First-principles data

Within PBEsol on HSE06 geometries, the gallium–zirconium complex (GaAl–ZrAl) in alpha-aluminum oxide [R-3c] (charge 0, spin 1/2, about C1 symmetry, nucleus: Al with 6 O at 1.82 to 1.98 Å, 3.64 Å from the atom with the most spin) (remark: this charge is never the stable one) is found to have a ²⁷Al C<sub>Q</sub> of -3.19 MHz and a net spin within the atom's Voronoi cell of 0.004 electrons.

A vanadium-on-aluminum substitution in wurtzite aluminum nitride [P6<sub>3</sub>mc] (charge -1, spin 3/2, about C1 symmetry, nucleus: Al with 4 N at 1.85 to 1.91 Å, 3.03 Å from the atom with the most spin, mean of 2 alike) was studied in r²SCAN on HSE06 geometries, where its ²⁷Al C<sub>Q</sub> equals -1.86 MHz and its net spin within the atom's Voronoi cell equals 0.006 electrons.